Calculated properties

1. gas-phase dissociation Ru(EtCp)⁻ → Ru + EtCp⁻: ωB97M-V//ωB97X-D3(BJ) (remark: not checked against measurements; a ground state's spin is unsure; an atom's spin-orbit lowering may be too small) dissociation energy D_0 1.99 eV
2. hydroxylated monoclinic HfO2(-111), with 2.3 terminal OH and 2.3 bridging OH per nm², Cl atom (in Cl5Si2; bonded to Si; Cl-Si 2.04 Å; one of 2 alike) of reacted Si2Cl6 (split into Cl5Si2 (on Hf and O) and Cl (on Hf)), coverage 0.76 per nm²: HSE06 ΔSCF on r²SCAN+rVV10 geometries (remark: not checked against measurements; other products may be lower) Cl 2p3/2 binding energy shift relative to Cl bonded to Si in gas-phase Si2Cl6 -1.86 eV
3. gaseous Se(OMe), name: methoxoselenium: ωB97M-V without VV10//ωB97X-D3(BJ) permanent electric dipole moment 1.54 D
4. organosilicate glass (SiCOH) with 25% of its bridges as Si-CH2-Si (Si32C16O48H32 model), one CO molecule, site: one cell's bottleneck, ring: 7 Si, 1 C, 6 O, center to nearest atom of undisturbed glass: 2.02 Å, shortest contact: O–H 2.13 Å: r²SCAN on r²SCAN+rVV10 geometries (remark: not checked against measurements; the glass is a bond-switching model) permeation activation energy E_P (maximum along the most favorable pathway through the glass, measured from the free gas) 1.24 eV, E_TS − E_min for diffusion (TS: highest point of the easiest path through the glass, min: lowest-energy site) 1.36 eV
5. amorphous In-Zn oxide (In:Zn = 1:5), O atom (neighbours In at 2.10 Å (which has 5 O), Zn at 2.12 Å (4 O), In at 2.15 Å (6 O), In at 2.18 Å (5 O); 2.73 Å from the defect) at interstitial H (charge -1; as H on metal; nearest metals Zn at 1.7 Å, Zn at 1.9 Å, In at 2.5 Å, Zn at 2.6 Å and Zn at 2.7 Å): HSE06 ΔSCF on r²SCAN geometries (remark: not checked against measurements; a learned potential made the glass; usually not the lowest form at this charge; without the cell's charged background, about 0.2 eV higher per unit of positive charge) ΔE_B(O 1s) with respect to the pristine-film O average 0.41 eV
6. amorphous HfO2 between Ti3AlC(001) electrodes, Al atom (bonded to 7 Ti at 2.64 to 2.84 Å, 1 Al at 2.83 Å and 1 Hf at 3.12 Å; bonded to the added Al; in the electrode's outer plane) at Al on Ti's site (in the electrode's outer plane) in a stack: LAK ΔSCF on r²SCAN geometries (remark: atoms' shifts narrowly missed their lab check; one small model of the interface; the stack's own moments are left out; the frozen core made Al's shifts 12% off in test molecules) Al 2p binding energy shift with respect to the same atom without the defect 0.10 eV
7. Pd grain-boundary diffusion in fcc Au along the Σ5 (310)[001] symmetric tilt boundary: PBEsol (remark: the same calculation in r2SCAN missed its lab check) E_m(Pd_Au–V_Au) along [001] 0.98 eV, E_m(Pd_Au–V_Au) along [1-30] 1.09 eV
8. Si(100)(2×1) with 0.5 ML OH and 0.5 ML H paired on each dimer, with OH confined to one side of the row, C atom (in C12H33HfN4; bonded to 3 H and C; C-C 1.51 Å) of reacted Hf(NEtMe)4 (turned into C12H33HfN4 (with H from the slab, on O)), surface coverage 0.42 nm⁻²: PBEsol ΔSCF on r²SCAN+rVV10 geometries (remark: not checked against measurements; other products may be lower) C 1s photoelectron peak shift on the binding-energy scale, taking C bonded to 3 H and one C in vapor-phase TEMAH as zero -0.44 eV